DFT results

crystal; symmetry; theory; remark; top zone-centre optical mode [cm⁻¹]
V4SiSe4S4; F-43m; r2SCAN+U; without LO-TO splitting; 418